Calculated properties

Task: estimate the DFT (PBEsol) result for monoclinic PbSnGe₃Si₃ in #6.
Answer: mean distance from Ge to its 4 nearest neighbours 2.500 Å

Task: estimate the r2SCAN meta-GGA result for Mg4SiGe3N8 in P1.
Answer: mean distance from Ge to its 4 nearest neighbours 1.861 Å

Q: What does r2SCAN meta-GGA give for Cu4SiGeSe6 in Cm?
A: The mean distance from Ge to its 4 nearest neighbours is 2.452 Å and the mean distance from Si to its 4 nearest neighbours is 2.333 Å.

Task: estimate the r2SCAN+D3(BJ) result for orthorhombic SiGeS₂Se₂ in #74.
Answer: mean distance from Ge to its 4 nearest neighbours 2.297 Å